PET-OMat-S (machine-learned potential) predicts that Zr3Co3Ge2Si in P-6, No. 174 has a formation energy of -0.70 eV/atom.
GGA-PBEsol gives lanthanum titanium ruthenium oxide (La3Ti2RuO9) in P4/mmm, No. 123 a formation energy of -2.92 eV/atom.
r²SCAN gives AlB5N4P2 in P3m1, No. 156 (remark: doubtful: it includes the strain energy of another functional's geometry) a formation energy of -0.15 eV/atom.
PBE+D3(BJ) gives Al4AsSb3 in Amm2, No. 38 a formation energy of -0.16 eV/atom.
GGA-PBE gives bismuth manganite in R3m, No. 160 a formation energy of -1.42 eV/atom.
r²SCAN gives TaBSn2 in P3m1, No. 156 a formation energy of 0.50 eV/atom.
DFT-LDA gives the Mn-Rh-Ga compound Mn2RhGa in P4/mmm, No. 123 (remark: doubtful: it includes the strain energy of another functional's geometry) a formation energy of 0.12 eV/atom.
GGA-PBE predicts that sodium bismuth selenide (NaBiSe2) in R-3m, No. 166 has a formation energy of -0.74 eV/atom.
rev-vdW-DF2 gives Fe2PCl in P4mm (remark: doubtful) a formation energy of -0.14 eV/atom.
r²SCAN gives ScInGeO in R-3m, No. 166 a formation energy of -1.20 eV/atom.
r²SCAN predicts that SnPb2SeTe2 in P-3m1, No. 164 has a formation energy of -0.48 eV/atom.
MACE-MPA-0 (machine-learned potential) predicts that AlB3N3Sb in Pmm2, No. 25 (remark: doubtful: it includes the strain energy of another functional's geometry) has a formation energy of -0.12 eV/atom.
GGA-PBE gives double perovskite Ba2LaIrO6 in R-3, No. 148 a formation energy of -2.32 eV/atom.
PET-MAD-S 1.6 (machine-learned potential) gives ruthenium tungsten carbide (RuWC2) in P3m1, No. 156 a formation energy of 0.47 eV/atom.
DFT-LDA gives sinoite (disilicon dinitride oxide) (remark: doubtful: it includes the strain energy of another functional's geometry) a formation energy of -1.91 eV/atom. Measurements on it find a formation enthalpy of -887.5 kJ/mol (sinoite, 298.15 K).
GGA-PBEsol gives Pb2ZrGeO6 in I4mm, No. 107 (ordered Amm2 structure with 100% unlike-atom pairs) (remark: doubtful: it includes the strain energy of another functional's geometry) a formation energy of -2.04 eV/atom.
GGA-PBEsol predicts that KLaZr2O6 in Amm2 has a formation energy of -3.31 eV/atom.
GGA-PBE gives indium gallium antimonide (InGaSb2) in P3m1, No. 156 a formation energy of -0.11 eV/atom.
GGA-PBEsol gives LaAuSb2 in P4/nmm a formation energy of -0.81 eV/atom.
GGA-PBE predicts that VNiCu in Imm2 has a formation energy of -0.09 eV/atom.
DFT-LDA gives WMoS3Se in P3m1, No. 156 (remark: doubtful: it includes the strain energy of another functional's geometry) a formation energy of -0.96 eV/atom.
MACE-MPA-0 (machine-learned potential) gives Ni8CN in Fm-3m a formation energy of 0.10 eV/atom.
GGA-PBEsol gives Ag2PdSn in P4/nmm a formation energy of -0.21 eV/atom.
MACE-MPA-0 (machine-learned potential) predicts that lanthanum bismuth scandium oxide (LaBiSc2O6) in I-42m, No. 121 has a formation energy of -3.01 eV/atom.